Within r2SCAN, Ce3Nb2Si3 (space group P63/mcm) is found to have a density of 7.03 g/cm³, a cohesive energy of 5.34 eV/atom and a states at Fermi level of 1.359 per eV per atom.

PtS2 (platinum disulfide) (space group P-3m1, #164) was studied in r2SCAN+D3, for its lowest face, where its surface energy equals 0.23 J/m² and its ionisation energy of the face equals 5.94 eV.